DFT results

Formula	Symmetry	Method	Calculated bandgap energy [eV]
AlGaInAs<sub>3</sub>	Fdd2, #43	PBE+D3(BJ)	0.7